Computed values

crystal & case & functional & remark & result \\
\hline
β-Si3N4(0001) with 6.0 OH and 6.0 NH per nm², carrying the product of O-H* + Ru(EtCp)(dmpd) → O-Ru(EtCp)* + Hdmpd & H2 adsorbed, at a gas pressure of 10 Pa, in a 1.50 nm² simulation cell & transition-state theory on ωB97M-V//r2SCAN+rVV10 & not checked against measurements; includes a rearrangement of the surface; the reference surface relaxed to a lower form; the slab has a lower form & log10 of the equilibrium fractional coverage by the intact molecule, ignoring reactions (250 °C) -6.0 \\
H-terminated Co(0001) with one H atom in every fcc hollow & MoF6 adsorbed, at a gas pressure of 10 Pa, in a 0.84 nm² simulation cell & transition-state theory on rev-vdW-DF2//r2SCAN+rVV10 & not checked against measurements; another reaction may be faster; crowded by its periodic images; the adsorbed molecule is an ion & log10 of the equilibrium fractional coverage by the intact molecule, ignoring reactions (250 °C) -6.3 \\
amorphous Si2N2O with 1.7 NH2, 3.4 OH and 3.4 NH per nm² & bis(cyclopentadienyl)ruthenium adsorbed, 1.18 nm² cell, gas at 10 Pa & transition-state theory on r2SCAN+rVV10 & not checked against measurements; one patch of a glass that a learned potential made; the slab has a lower form & log10 of the equilibrium fractional coverage by the intact molecule, ignoring reactions (250 °C) -5.7 \\
bare platinum(111) & tetrakis(dimethylamido)hafnium adsorbed on a full inhibitor layer of butylphosphonic acid (bound by BuPO3H2 → PC4H10O3* + ½ H2; 4.8 per nm²), at a gas pressure of 10 Pa, in a 1.67 nm² simulation cell & transition-state theory on r2SCAN+rVV10 & not checked against measurements; with estimated vibrations & log10 of the equilibrium fractional coverage by the intact molecule, ignoring reactions (250 °C) -7.2 \\
bare tungsten(110) & trichloro(cyclopentadienyl)hafnium adsorbed on a full inhibitor layer of aniline (bound by aniline → C6H6N* + ½ H2; 2.7 per nm²), at a gas pressure of 10 Pa, in a 1.48 nm² simulation cell & transition-state theory on r2SCAN+rVV10 & not checked against measurements; with estimated vibrations & log10 of the equilibrium fractional coverage by the intact molecule, ignoring reactions (250 °C) -7.3 \\
a-HfO$_2$ with a surface OH coverage of 6.7 per nm² & tetrakis(dimethylamido)hafnium adsorbed on a full inhibitor layer of dichlorodimethylsilane (bound by SiMe2Cl2 + H* → SiC2H6Cl* + HCl; 3.3 per nm²), less one molecule per cell,, at a gas pressure of 10 Pa, in a 1.19 nm² simulation cell & transition-state theory on HSE06-D3(BJ)//r2SCAN+rVV10 & not checked against measurements; one patch of a glass that a learned potential made; with estimated vibrations & log10 of the equilibrium fractional coverage by the intact molecule, ignoring reactions (250 °C) -7.7 \\
bare ruthenium(0001) & tetrakis(dimethylamido)hafnium adsorbed on a full inhibitor layer of (diethylamino)trimethylsilane (bound by SiMe3(NEt2) → SiC7H18N* + ½ H2; 1.9 per nm²), less one molecule per cell,, at a gas pressure of 10 Pa, in a 1.57 nm² simulation cell & transition-state theory on optB88-vdW//r2SCAN+rVV10 & not checked against measurements; the inhibitors move aside, over an unknown barrier; with estimated vibrations & log10 of the equilibrium fractional coverage by the intact molecule, ignoring reactions (250 °C) 0.0 \\
methylated a-SiO$_2$ (SiOCH model) with 2.8 Si-CH$_3$ and 1.4 OH per nm² & bis(acetylacetonato)dicarbonylruthenium adsorbed on a full inhibitor layer of acetic acid (bound by AcOH + OH* → C2H3O2* + H2O; 0.7 per nm²), at a gas pressure of 10 Pa, in a 1.45 nm² simulation cell & transition-state theory on r2SCAN+rVV10 & not checked against measurements; crowded by its periodic images; one patch of a glass that a learned potential made; the slab may have a lower form; with estimated vibrations & log10 of the equilibrium fractional coverage by the intact molecule, ignoring reactions (250 °C) -6.5 \\
Si(100)(2×1) saturated with one NH$_2$/H pair per dimer (all NH$_2$ on one side of the row) & tetrakis(dimethylamido)hafnium adsorbed on a full inhibitor layer of butanethiol (bound by BuSH + NH2* → C4H9S* + NH3; 3.4 per nm²), at a gas pressure of 10 Pa, in a 1.18 nm² simulation cell & transition-state theory on ωB97M-V//r2SCAN+rVV10 & not checked against measurements; with estimated vibrations & log10 of the equilibrium fractional coverage by the intact molecule, ignoring reactions (250 °C) -8.9 \\
Si$_{0.5}$Ge$_{0.5}$(100) surface with each dimer's Si bearing OH and its Ge bearing H, on alternate sides of the dimer row & MoO2Cl2 adsorbed, at a gas pressure of 10 Pa, in a 1.22 nm² simulation cell & transition-state theory on rev-vdW-DF2//r2SCAN+rVV10 & not checked against measurements; a lower, reacted state exists; one random arrangement of the alloy & log10 of the equilibrium fractional coverage by the intact molecule, ignoring reactions (250 °C) -7.2 \\
bare Cu(111) & tricarbonyl(trimethylenemethane)ruthenium adsorbed on a full inhibitor layer of thiophene (bound by thiophene → C4H3S* + ½ H2; 4.7 per nm²), 1.48 nm² cell, gas at 10 Pa & transition-state theory on rev-vdW-DF2//r2SCAN+rVV10 & not checked against measurements; with estimated vibrations & log10 of the equilibrium fractional coverage by the intact molecule, ignoring reactions (250 °C) -10.1 \\
amorphous MoO3 with 4.1 OH per nm² (a model of molybdenum's native oxide), carrying the product of O-H* + MoO2(acac)2 → O-MoO2(acac)* + Hacac & H2 adsorbed, 1.46 nm² cell, gas at 10 Pa & transition-state theory on ωB97M-V//r2SCAN+rVV10 & not checked against measurements; one patch of a glass that a learned potential made; the precursor's own reaction is doubtful & log10 of the equilibrium fractional coverage by the intact molecule, ignoring reactions (250 °C) -7.0 \\
a-Al$_2$O$_3$ with 7.2 F/nm² & tetrakis(tert-butoxo)hafnium adsorbed, at a gas pressure of 10 Pa, in a 2.22 nm² simulation cell & transition-state theory on rev-vdW-DF2//r2SCAN+rVV10 & not checked against measurements; includes a rearrangement of the surface; one patch of a glass that a learned potential made; the slab has a lower form & log10 of the equilibrium fractional coverage by the intact molecule, ignoring reactions (250 °C) -0.1 \\
RuO$_2$(110) (clean surface) & HfCl4 adsorbed, at a gas pressure of 10 Pa, in a 1.18 nm² simulation cell & transition-state theory on r2SCAN+rVV10 & r2SCAN+rVV10's magnetism here may be an artefact & log10 of the equilibrium fractional coverage by the intact molecule, ignoring reactions (250 °C) 0.0 \\
bare iridium(111) & MoCl5 adsorbed on a full inhibitor layer of aniline (bound by aniline → aniline*; 1.3 per nm²), less one molecule per cell,, at a gas pressure of 10 Pa, in a 1.59 nm² simulation cell & transition-state theory on optB88-vdW//r2SCAN+rVV10 & not checked against measurements; with estimated vibrations & log10 of the equilibrium fractional coverage by the intact molecule, ignoring reactions (400 °C) 0.0 \\
bare TiN(100) & bis(ethylcyclopentadienyl)ruthenium adsorbed on a full inhibitor layer of butylsilane (bound by SiH3(nBu) → SiC4H11* + ½ H2; 5.6 per nm²), less one molecule per cell,, 1.78 nm² cell, gas at 10 Pa & transition-state theory on optB88-vdW//r2SCAN+rVV10 & not checked against measurements; with estimated vibrations & log10 of the equilibrium fractional coverage by the intact molecule, ignoring reactions (250 °C) -7.1 \\